- MgCuP (Pnma, no. 62), neutral V_P, cell size N_atoms = 24: DFT (PBEsol) mean outward relaxation of the nearest neighbours around the defect -0.042 Å, greatest distance moved by any host atom 0.212 Å
- Ni3In2S2 shandite, neutral V_In (8-fold site), cell size N_atoms = 28: DFT (PBE) mean outward relaxation of the nearest neighbours around the defect 0.047 Å, greatest distance moved by any host atom 0.063 Å
- TaSiC2 (P3m1), neutral C vacancy (site 4 of 6), 36-atom cell: DFT (LDA) mean outward relaxation of the nearest neighbours around the defect 0.215 Å, greatest distance moved by any host atom 0.537 Å
- ordered Hf0.5Ti0.5Si2 (Amm2, no. 38), neutral V_Ti, (010) biaxial strain ε = -2.4% (indexed on the ordered crystal's axes), 30 atoms per cell: DFT (PBE) mean outward relaxation of the nearest neighbours around the defect -0.096 Å, greatest distance moved by any host atom 0.162 Å
- ZrSSe (Imma, no. 74), neutral V_S, cell size N_atoms = 24: DFT (r2SCAN) mean outward relaxation of the nearest neighbours around the defect 0.330 Å, greatest distance moved by any host atom 0.387 Å
- In2AlGaO6 (P-6m2, no. 187), neutral V_O (next to 3 Ga), cell size N_atoms = 30: DFT (PBEsol) mean outward relaxation of the nearest neighbours around the defect -0.102 Å, greatest distance moved by any host atom 0.103 Å
- Y2TaNbO8 (C2, no. 5), neutral Nb_Y (site 2 of 2), cell size N_atoms = 24: DFT (PBE) mean outward relaxation of the nearest neighbours around the defect -0.069 Å, greatest distance moved by any host atom 0.101 Å
- Lu2TaNbO8 (P2, no. 3), neutral V_Lu (site 2 of 2), cell size N_atoms = 24: DFT (r2SCAN) mean outward relaxation of the nearest neighbours around the defect 0.156 Å, greatest distance moved by any host atom 0.299 Å
- B-Ta2O5 (C2/c), neutral O vacancy (site 3 of 3), 28-atom cell: DFT (r2SCAN) mean outward relaxation of the nearest neighbours around the defect -0.005 Å, greatest distance moved by any host atom 0.127 Å
- PtNiSi (I-4m2), neutral Si-on-Ni antisite, 24-atom cell: DFT (PBE) mean outward relaxation of the nearest neighbours around the defect 0.059 Å, greatest distance moved by any host atom 0.059 Å
- TiSn2S6 (P-3m1, no. 164), neutral V_Ti, cell size N_atoms = 36: PBE+D3(BJ) mean outward relaxation of the nearest neighbours around the defect -0.075 Å, greatest distance moved by any host atom 0.693 Å
- YRu2Si2 (I4/mmm), neutral Ru-on-Y antisite, 25-atom cell: DFT (r2SCAN) mean outward relaxation of the nearest neighbours around the defect -0.006 Å, greatest distance moved by any host atom 0.083 Å
- In2GaAlO4 (P-3m1, no. 164), neutral V_O (next to 3 Ga), cell size N_atoms = 32: DFT (PBEsol) mean outward relaxation of the nearest neighbours around the defect 0.042 Å, greatest distance moved by any host atom 0.254 Å
- ordered MoS1.5Se0.5 (P3m1, no. 156), neutral V_Mo (next to 6 S), cell size N_atoms = 24: PBE+D3(BJ) mean outward relaxation of the nearest neighbours around the defect -0.001 Å, greatest distance moved by any host atom 0.038 Å
- Hf3ZrN4 (Cmmm), neutral Zr vacancy, under +0.75% of biaxial strain in the (001) plane ({110} on the underlying cubic axes), 32-atom cell: DFT (PBEsol) mean outward relaxation of the nearest neighbours around the defect 0.047 Å, greatest distance moved by any host atom 0.078 Å
- Li6O2ClBr (P4/mmm), neutral O vacancy, 30-atom cell: DFT (PBE) mean outward relaxation of the nearest neighbours around the defect 0.093 Å, greatest distance moved by any host atom 0.115 Å
- In2Al2N3P (Cm, no. 8), neutral V_P, cell size N_atoms = 32: DFT (PBEsol) mean outward relaxation of the nearest neighbours around the defect -0.149 Å, greatest distance moved by any host atom 0.439 Å
- Re2RuPtSi2 (Pmn2_1, no. 31), neutral V_Pt, cell size N_atoms = 24: DFT (PBEsol) mean outward relaxation of the nearest neighbours around the defect -0.276 Å, greatest distance moved by any host atom 0.343 Å
- GeSi5N8 (I-4), neutral Si vacancy (site 1 of 2), 28-atom cell: DFT (PBE) mean outward relaxation of the nearest neighbours around the defect 0.122 Å, greatest distance moved by any host atom 0.198 Å
- Ti2SiGeO8 (Immm, no. 71), neutral V_Ti, cell size N_atoms = 36: DFT (r2SCAN) mean outward relaxation of the nearest neighbours around the defect 0.105 Å, greatest distance moved by any host atom 0.274 Å
- Sc2Ge2Te5 (P-3m1, no. 164), neutral V_Sc, cell size N_atoms = 36: rev-vdW-DF2 mean outward relaxation of the nearest neighbours around the defect 0.117 Å, greatest distance moved by any host atom 0.409 Å
- Ti2Ni2AlSb (R3m), neutral Al vacancy, 24-atom cell: DFT (PBEsol) mean outward relaxation of the nearest neighbours around the defect 0.051 Å, greatest distance moved by any host atom 0.057 Å
- Sr2BN2Br (R-3m), neutral Sr vacancy, 24-atom cell: DFT (PBEsol) mean outward relaxation of the nearest neighbours around the defect 0.456 Å, greatest distance moved by any host atom 0.458 Å
- WMoS3Te (P3m1, no. 156), neutral S_Mo, cell size N_atoms = 24: PBE+D3(BJ) mean outward relaxation of the nearest neighbours around the defect 0.042 Å, greatest distance moved by any host atom 0.136 Å